{"compound": "Al-doped a-Ti0.33(Si,Ge)0.67/Si0.5Ge0.5 contact (sample 3, dopant on Ge site 3 in plane 1, next to 2 Ti, 1 Ge and 2 Si)", "method": "r2SCAN (our DFT code, unrelaxed)", "dopant segregation energy referenced to the bulk [eV]": -0.424, "electron SBH shift [eV]": 0.403}
{"compound": "oxygen on Hf(0001)", "method": "BEEF-vdW (VASP)", "adsorption energy ΔE_O at θ = 1/4 ML [eV]": -5.89, "differential O adsorption energy from 1/4 to 1/2 ML [eV]": -5.76, "differential O adsorption energy from 1/2 to 1 ML [eV]": -5.24, "ΔΦ at 1/4 ML [eV]": -0.13, "ν(O–surface) at 1/4 ML coverage [1/cm]": 429}
{"compound": "chemisorbed oxygen on Cu(111)", "method": "HSE06 (our DFT code, free layers: 2, k points: 12, layers: 4)", "adsorption energy ΔE_O at θ = 1/4 ML [eV]": -1.13, "differential O adsorption energy from 1/4 to 1/2 ML [eV]": 0.518, "differential O adsorption energy from 1/2 to 1 ML [eV]": 1.67, "ΔΦ at 1/4 ML [eV]": 1.2}
{"compound": "P hopping along NH(for O)-Si⁴⁺-O at a Si(110)/SiO2 interface, model C (around 30: Si-O-Si 156° and 147°) at -3.0% strain", "method": "r2SCAN (VASP, on a learned potential's structure, mesh: 2)", "defect formation energy E_form, taking the atom in crystalline silicon as the reference [eV]": 4.04, "ΔE of the hop [eV]": 0.434}
{"compound": "Ge hopping along O-Pb(for Si⁴⁺)-O at a rough Si(001)/SiO2 interface (around 25: Si-O-Si 146° and 135°)", "method": "PET-MAD (a learned potential)", "defect formation energy E_form, taking the atom in crystalline silicon as the reference [eV]": -2.57, "ΔE of the hop [eV]": 2.52}
{"compound": "O-doped Ru (10-15) GB (model 2, dopants at interstitial site 3 and at both the open and tight substitutional sites)", "method": "r2SCAN meta-GGA", "mean segregation energy ΔE_seg per point defect [eV]": -2.32, "boundary energy γ [J/m^2]": -1.40, "volume expansion per unit boundary area [Å]": 1.11, "specific resistance γR [fΩ m²]": 0.998}
{"compound": "indium incorporated on the silicon site surrounded by 3 Ni, 2 Ge and 1 Si (plane 1, site 3) in sample 3 of Si0.5Ge0.5 contacted with amorphous Ni0.50(Si,Ge)0.50", "method": "PET-MAD (a learned potential, unrelaxed)", "dopant segregation energy referenced to the bulk [eV]": 0.14}
{"compound": "sample 1 of the a-Ti0.50(Si,Ge)0.50/Si0.5Ge0.5 contact stack with Se in place of Ge in the film (site 3, coordination shell of 3 Ti, 1 Ge and 2 Si)", "method": "PET-MAD (a learned potential, unrelaxed)", "dopant segregation energy referenced to the bulk [eV]": -1.44}
{"compound": "a Σ5(210) grain boundary in Rh with Si in hole 1 and its tight atom taken out", "method": "PET-MAD (a learned potential)", "mean segregation energy ΔE_seg per point defect [eV]": -1.12, "volume expansion per unit boundary area [Å]": 1.20}
{"compound": "Si hopping along Si²⁺-O-Si²⁺ at a Si(001)/SiO2 interface, model A (across 10: Si-O-Si 139°)", "method": "HSE06 hybrid DFT", "defect formation energy E_form, taking the atom in crystalline silicon as the reference [eV]": 3.21, "ΔE of the hop [eV]": -0.104, "migration energy [eV]": 1.08}
{"compound": "O2 on Ir(111), with oxygen at 3/8 ML, beside the pair", "method": "BEEF-vdW (Quantum ESPRESSO)", "energy barrier for O2 dissociation [eV]": 0.13, "ΔE for dissociative adsorption of O2 [eV]": -1.68, "work function prior to adsorption of O2 [eV]": 6.31}
{"compound": "O hopping along Si³⁺-Si³⁺-O at a Si(001)/SiO2 interface, model B (entry 1: Si-Si 2.26 Å, Si-O-Si 123°) at -6.0% strain", "method": "PET-MAD (a learned potential)", "ΔE of the hop [eV]": 6.57, "migration energy [eV]": 6.83}
{"compound": "substitutional gallium dopant at the a-Ti0.50(Si,Ge)0.50-on-Si0.5Ge0.5 contact (wide sample 6, atomic layer 2, Si site 3, neighbouring atoms: 2 Ge and 2 Si)", "method": "a tunnelling model on r2SCAN (our DFT code, unrelaxed)", "log₁₀ of the contact resistance-area product in Ω·cm²": -9.27}
{"compound": "oxygen on a monolayer of Co on Ni(111) at +3.6% strain", "method": "the mean of r2SCAN and BEEF-vdW", "adsorption energy ΔE_O at θ = 1/4 ML [eV]": -2.85, "differential O adsorption energy from 1/4 to 1/2 ML [eV]": -1.91, "differential O adsorption energy from 1/2 to 1 ML [eV]": -1.37, "ΔΦ at 1/4 ML [eV]": 0.49, "ν(O–surface) at 1/4 ML coverage [1/cm]": 452, "surface–subsurface layer swap energy with adsorbed O [eV atom⁻¹]": 0.049}
{"compound": "As dopant occupying Si site 14 in the amorphous Ti0.50Si0.50 contact film on Si (wide sample 6, neighboring atoms: 5 Ti and 2 Si)", "method": "PET-MAD (a learned potential, unrelaxed)", "dopant segregation energy referenced to the bulk [eV]": -0.444}
{"compound": "chemisorbed oxygen on Ir/Pt(111) capped with one monolayer of Pt (+0.5% strain)", "method": "the mean of r2SCAN and BEEF-vdW", "adsorption energy ΔE_O at θ = 1/4 ML [eV]": -0.994, "differential O adsorption energy from 1/4 to 1/2 ML [eV]": -0.594, "differential O adsorption energy from 1/2 to 1 ML [eV]": 0.295, "ν(O–surface) at 1/4 ML coverage [1/cm]": 422, "surface–subsurface layer swap energy with adsorbed O [eV atom⁻¹]": -0.18}
{"compound": "a Σ11(113) grain boundary in Ir with B for its roomy atom", "method": "PET-MAD (a learned potential)", "mean segregation energy ΔE_seg per point defect [eV]": -0.943, "boundary energy γ [J/m^2]": -0.774, "volume expansion per unit boundary area [Å]": 0.476}
{"compound": "O2 on W(110) at -4.5% strain, with oxygen at 3/4 ML", "method": "BEEF-vdW (VASP)", "energy barrier for O2 dissociation [eV]": 0.00, "ΔE for dissociative adsorption of O2 [eV]": -6.47, "work function prior to adsorption of O2 [eV]": 6.50}
{"compound": "O adsorbed on monolayer Rh on Ru(0001) after exposure to 30 L of O2 at 400 K", "method": "kinetic Monte Carlo on BEEF-vdW (VASP)", "O adatom coverage [ML]": 0.34}
{"compound": "In for Si in plane 3 (site 4, with 4 Si as neighbours) at a contact of amorphous Ti0.62Si0.38 on Si, sample 2", "method": "a tunnelling model on HSE06+SOC", "log₁₀ of the contact resistance-area product in Ω·cm²": -8.91}
{"compound": "(20-23) ruthenium grain boundary (form 2) containing an interstitial sulfur impurity at position 1", "method": "LDA (CP2K, unrelaxed, minimal basis)", "specific resistance γR [fΩ m²]": 0.552}
{"compound": "Mo Σ5(210) grain boundary with S at interstitial site 1", "method": "PET-MAD (a learned potential)", "mean segregation energy ΔE_seg per point defect [eV]": -2.40, "boundary energy γ [J/m^2]": 0.215, "volume expansion per unit boundary area [Å]": 0.622}
{"compound": "chemisorbed O on 1 ML of Ir on V-covered Pd(111)", "method": "PET-MAD (a learned potential)", "adsorption energy ΔE_O at θ = 1/4 ML [eV]": -2.19, "differential O adsorption energy from 1/4 to 1/2 ML [eV]": -1.88, "differential O adsorption energy from 1/2 to 1 ML [eV]": -0.738, "ν(O–surface) at 1/4 ML coverage [1/cm]": 481}
{"compound": "a-Ti0.50Si0.50/Si (wide contact sample 3, dopant: Al_Si, plane 5, site 3, NN: 4 Si)", "method": "a tunnelling model on r2SCAN (VASP, unrelaxed)", "log₁₀ of the contact resistance-area product in Ω·cm²": -9.08}
{"compound": "B hopping along Si¹⁺-O-Si⁴⁺ at a Si(110)/SiO2 interface, model A (across 34: Si-O-Si 164°) at +0.7% strain", "method": "HSE06 hybrid DFT", "defect formation energy E_form, taking the atom in crystalline silicon as the reference [eV]": 1.66, "ΔE of the hop [eV]": 0.356, "migration energy [eV]": 0.968}
{"compound": "Σ11(113) boundary in Rh with one N interstitial (site 1) per 2-fold supercell", "method": "r2SCAN (our DFT code, on a learned potential's structure)", "specific resistance γR [fΩ m²]": 0.2985}
{"compound": "oxygen on a monolayer of Ti on Rh on Ir(111) at +0.8% strain", "method": "PET-MAD (a learned potential)", "adsorption energy ΔE_O at θ = 1/4 ML [eV]": -6.50, "differential O adsorption energy from 1/4 to 1/2 ML [eV]": -6.50, "differential O adsorption energy from 1/2 to 1 ML [eV]": -5.82, "ν(O–surface) at 1/4 ML coverage [1/cm]": 515}
{"compound": "Cu Σ5(310) grain boundary with S at interstitial site 1", "method": "r2SCAN (our DFT code, on a learned potential's structure)", "specific resistance γR [fΩ m²]": 0.9259}
{"compound": "Σ3 (110) twist boundary in copper with interstitial oxygen at position 1", "method": "PET-MAD (a learned potential)", "mean segregation energy ΔE_seg per point defect [eV]": -0.683, "boundary energy γ [J/m^2]": 0.364, "volume expansion per unit boundary area [Å]": 0.456}
{"compound": "O adsorbed on monolayer Mo on W(110) after exposure to 30 L of O2 at 400 K", "method": "PET-MAD (a learned potential)", "Ead of the most recently adsorbed O atoms [eV]": -4.26, "average oxygen chemisorption energy [eV]": -4.71}
{"compound": "a Σ7(123) grain boundary in Co with P in hole 1", "method": "r2SCAN (our DFT code)", "mean segregation energy ΔE_seg per point defect [eV]": -1.30, "boundary energy γ [J/m^2]": 0.499}
{"compound": "chemisorbed oxygen on Mo(110)", "method": "BEEF-vdW (Quantum ESPRESSO)", "adsorption energy ΔE_O at θ = 1/4 ML [eV]": -4.04, "differential O adsorption energy from 1/4 to 1/2 ML [eV]": -3.84, "ΔΦ at 1/4 ML [eV]": 0.18, "ν(O–surface) at 1/4 ML coverage [1/cm]": 477}